First-principles data

Within vdW-DF2, Y2Sc4AsS5 (P1) (remark: doubtful: it includes the strain energy of another functional's geometry) is found to have an enthalpy of mixing ΔH_mix from the C2/m end members Sc₆AsS₅ and Y₆AsS₅ of 15.07 meV atom⁻¹.